Q: What does HSE06 on r²SCAN geometries give for an In atom (neighbours O at 2.10, 2.11, 2.12, 2.14 and 2.35 Å; nearest metal Zn at 2.99 Å; 4.77 Å from the defect) at an O vacancy (charge +1; the missing O was bonded to 2 In and 1 Ga; nearest metals Ga at 1.8 Å, In at 2.4 Å, In at 3.0 Å, Zn at 3.1 Å and In at 3.4 Å) in reduced-density amorphous InGaZnO4 (ρ = 5.53 g cm⁻³) (remark: not checked against measurements; a learned potential made the glass; it may ionize in a larger cell; this method's Ga and In couplings were 30 to 70% too small in two measured radicals; the isotropic part lacks core polarization; this form is never the stable one in HSE06)?
A: The isotropic ¹¹⁵In hyperfine coupling is 118 MHz, the principal ¹¹⁵In hyperfine value (smallest in size) is 116 MHz, the principal ¹¹⁵In hyperfine value (middle in size) is 116 MHz and the principal ¹¹⁵In hyperfine value (largest in size) is 122 MHz.